Calculated properties

[r2SCAN+rVV10] aniline adsorbed on amorphous SiO2 with 4.1 F per nm², coverage 0.69 per nm², intact (remark: one small patch, and a learned potential made the glass; the surface is metastable, as it has a lower form): deformation energy of the surface = 0.03 eV, deformation energy of the adsorbate = 0.01 eV, interaction term of the adsorption energy, with adsorbate and surface in their deformed geometries = -0.74 eV, nonlocal vdW term of the adsorption energy = -0.49 eV